formula; symmetry; functional; mean atomic volume [Å³/atom]
Ga8P7As; P3m1; DFT-r2SCAN; 21
SnIrHfLi; No. 216; DFT-PBEsol; 16